r2SCAN gives the Mg_Si-C_i associate in 4H-silicon carbide (space group P6_3mc) (on the quasi-cubic site of Si, net spin 0 μB at charge +2 and 1 μB at charge +1, in a metastable form at charge +1) (remark: the same atoms are lower as another defect; such values missed their lab check) a Franck–Condon shift dFC in charge state +2, from the geometry of charge state +1 of 0.45 eV, a Huang–Rhys factor S for relaxation in charge state +2 from the geometry of charge state +1 of 8.3, an effective harmonic phonon energy of the q = +2 potential energy curve in the +2/+1 configuration coordinate diagram of 47 meV, a Franck–Condon shift dFC in charge state +1, from the geometry of charge state +2 of 0.46 eV, a Huang–Rhys factor S for relaxation in charge state +1 from the geometry of charge state +2 of 8.5 and an effective harmonic phonon energy of the q = +1 potential energy curve in the +2/+1 configuration coordinate diagram of 48 meV.
TASK on r2SCAN geometries gives InAlP2:Ge (P-4m2, [Ge] = 6.8×10²⁰ cm⁻³, 6.25% of In sites) (ordered alloy, periodic array of neutral dopants, at the undoped r2SCAN lattice, no spin-orbit coupling) (remark: not checked against measurements) an undoped-host energy of the Γ–Z conduction valley 0.21 of the way from Γ toward Z, measured from the CBM of 0.113 eV, a change on doping of the conduction-band valley energy at 0.21 from Γ to Z relative to EC of 0.004 eV and an energy of the R-point conduction-band valley above the conduction-band minimum (undoped host) of 0.117 eV.
HSE06 predicts that Cr_Zn in ordered ZnSe0.25S0.75 (space group P-43m) (an ordered alloy) (remark: this method missed its lab check) has a most positive thermodynamically stable charge state of 1 e and a lower limit of the stable charge states of -1 e.
harmonic transition-state theory on RPBE//rev-vdW-DF2 predicts that Si2H6* → SiH3SiH2* + H* on acac-precovered Ir(211) (1.6 acac/nm²) (1.82 nm² cell, acac: acetylacetonate) (remark: it may split as it lands; the layer has a lower arrangement that the search missed; the search may have missed a lower arrangement of the layer; the saddle is mainly another motion than the bond's breaking; may be too fast, as any rise to the separated fragments isn't counted; a reactant or product has no intact minimum; the reactant is unbound in this method, so this means little) has a lg(k_fwd/s⁻¹) at 200 °C of 10.5, a lg(k_fwd/s⁻¹) at 300 °C of 10.8 and a lg(k_fwd/s⁻¹) at 400 °C of 11.0.
rev-vdW-DF2//r2SCAN+rVV10 predicts that the reaction N-H* + Ti(NMe2)4 → N-Ti(NMe2)3* + HNMe2 (first ligand exchange) on (NH2 + H)/GaN(10-10) at a coverage of one NH2 on each surface Ga and one H on each surface N (0.99 nm² cell) (remark: not checked against measurements; includes a rearrangement after desorption) has a desorption energy of the gas-phase product of -0.22 eV.
HSE06 predicts that the Hf_Al-O_i associate in alpha-aluminum oxide (space group R-3c) (in its lowest form at each charge) (remark: the supercell may bias an open shell's anisotropy; not checked against measurements) has a shift of the defect formation energy on -1.5% hydrostatic volume change, q = +2, Fermi level pinned at the valence band maximum of 491 meV, a shift of the defect formation energy on +1.5% hydrostatic volume change, q = +2, Fermi level pinned at the valence band maximum of -476 meV, a change in defect formation energy at -2% biaxial strain in the (001) plane for charge state +2, with the Fermi level at the VBM of 1289 meV, a change in defect formation energy at +2% biaxial strain in the (001) plane for charge state +2, with the Fermi level at the VBM of -789 meV, a ΔE_form (-1% strain, uniaxial stress ∥ [100], q = +2, EF at VBM, most stable orientation) of 200 meV and a ΔE_form (+1% strain, uniaxial stress ∥ [100], q = +2, EF at VBM, most stable orientation) of -171 meV.
r2SCAN+rVV10 gives a shorted capacitor of polar (Pca21) HfO2 (001) between RhAl(110) electrodes (8 cation planes thick, CsCl-type RhAl strained to fit the film, abrupt single-domain model, polarization counted from cubic fluorite, polarized from bottom to top, with one O moved from the film's outermost layer into the electrode at the bottom interface, one per 79 Å², neutral cell) (remark: this method missed its lab check; an electrode reconstructed) an energy to remove that O from the film and insert it into the electrode of 2.06 eV.
r2SCAN+rVV10 predicts that a C atom (in C4H10Al; bonded to 3 H and C; one of 2 alike) of reacted AlEt3 (split into C4H10AlCl (with Cl from the slab, with no bond to the surface) and C2H5 (on Si)) on Cl/Si0.5Ge0.5(100)-(2×1) with two Cl per dimer, one on each atom (coverage 0.82 per nm²) (remark: one random arrangement of the alloy; other products may be lower) has a d(C–H) of 1.09 angstrom, a C-C bond distance of 1.53 angstrom and a height h above the top non-H atom of the adsorbate-free slab of 2.7 angstrom.
r2SCAN predicts that an In atom (bonded to 5 O and 1 H; to 6 O without the defect; 2.23 Å from the defect) at an O vacancy with one H 2.1 Å away (charge -1; as H on metal; the missing O was bonded to 1 In and 2 Ga; the metals nearest to the vacant site are Ga at 1.6 Å, Ga at 1.6 Å, In at 2.3 Å, Ga at 3.5 Å and Ga at 3.8 Å) in amorphous indium gallium zinc oxide with an atomic ratio of In:Ga:Zn = 2:3:1 (remark: not checked against measurements; a learned potential made the glass; metals trap two of the electrons, and in HSE06 such forms are almost never as stable as charge +1; without the cell's charged background, about 0.2 eV higher per unit of positive charge; with the core hole its sign may differ) has an initial-state In 1s core-level shift (CLS) from the mean In binding energy in the defect-free film of 0.45 eV and a ΔEB(In 1s, initial state) with respect to the same site in the defect-free cell of 0.30 eV.
r2SCAN predicts that indium interstitial near the heterointerface of an amorphous Al2O3 film on amorphous InGa3Zn2O8 (1.7 Å into the amorphous InGa3Zn2O8 from interface 1, bonded to 5 O at charge +3, bonded to 3 O + 1 Zn at charge +1) (remark: one site in one model; one charge is only metastable; the glass itself may hold the carrier; includes a wider rearrangement of the stack; not converged with the cell's size; the same calculation in HSE06 missed its lab check) has a trap energy ET − EV for the +3/+2 transition, with respect to the a-InGa3Zn2O8 valence band of 2.64 eV and a trap energy ET − EV for the +3/+1 transition, with respect to the a-InGa3Zn2O8 valence band of 2.01 eV.
ωB97M-V/SMD//B3LYP-D4 predicts that the aqueous cleavage of the Si-O bond of Si(CH3)F2-OSiH3 (a cluster model of a low-k organosilicate) by water (helped by H3PO4) (3 further explicit waters, etchant at 1 mol/L, associative path) (remark: this method missed its lab check) has a complexation free energy at 25 °C (reactant complex minus separated reactants) of 25.3 kJ mol⁻¹, a Gibbs free energy change at 25 °C from the separated reactants to transition state 1 (Si-O bond-forming step) of 55.2 kJ mol⁻¹, a ΔG(INT1, adduct) at 25 °C relative to separated reactants of 50.9 kJ mol⁻¹, a ΔG(separated reactants → adduct Int2) at 25 °C of 60.4 kJ mol⁻¹, a Gibbs energy ΔG at 25 °C of transition state 3 (silicon–oxygen bond cleavage accompanied by hydrogen transfer) referenced to infinitely separated reactants of 61.1 kJ mol⁻¹ and a G(product complex) − G(separated reactants) at 25 °C of 37.1 kJ mol⁻¹.
PBEsol + Landauer transport gives the W_Al defect at the Σ9 (221)[1-10] symmetric tilt GB in CsCl-type NiAl (4.06 solute atoms per nm²) (remark: the same calculation in r2SCAN missed its lab check on pure metals' clean boundaries; a lower structure may exist; may not be converged) an additional specific resistance due to the solute of 0.46 fΩ m², an area-specific resistance of 1.52 fΩ m², a R̄ of 61.8 % and an areal Landauer conductance of 0.4068 ×10¹⁵ S/m².